An ordered monolayer of the phosphonic acid C12H27O3P (R-PO(OH)2 → RPO3H* + ½ H2, R = dodecyl) on clean W(110) was studied in rev-vdW-DF2 (remark: this kind of calculation missed its lab check), where its packing density with the lowest energy per molecule (out of 3.54, 4.04 and 4.72) equals 4.72 molecules/nm².